Calculated properties

1. MnNaCsAs2O6 in P21/c, neutral V_O defect: r2SCAN+U vacancy-induced change in total magnetic moment 0.00 μ_B
2. Ru2Y5O12 in C2/m: r2SCAN meta-GGA incompressibility 167 GPa
3. SbAs3 in Cm, (010) surface plane: r2SCAN+rVV10 surface energy σ 1.0 J m⁻²
4. Nd2PdO4 in I4/mmm: r2SCAN meta-GGA (remark: 4f levels left out) calculated VBM–CBM gap 0.0 eV
5. Sc2Hf14Ga5C10Br in P-6m2: r2SCAN meta-GGA calculated VBM–CBM gap 0.0 eV
6. Al4PbBaO8 in Pmn21: r2SCAN meta-GGA incompressibility 80 GPa
7. Sr2Ba4C9 in C2/m: r2SCAN+rVV10 incompressibility 60 GPa
8. CuPN2 in I-42d: r2SCAN meta-GGA ρ 5.32 g/cm3, energy relative to the most stable decomposition products 16 meV atom⁻¹, cohesion energy 4.48 eV atom⁻¹